Simulation summary

At the r2SCAN+rVV10 level, the reaction Sn(NMe2)4 → Sn(NMe2)3* + NMe2* (dissociative adsorption) on bare p(2×2)-reconstructed Si(100) with tilted dimers (1.18 nm² supercell) (remark: not checked against measurements) shows a pre-reaction adsorption energy (negative = energetically favorable) of -1.83 eV, a reaction energy ΔEr with respect to the isolated reactants of -5.24 eV and an energy of reaction from the separated reactants to the product, minimized over the sites tried of -5.59 eV.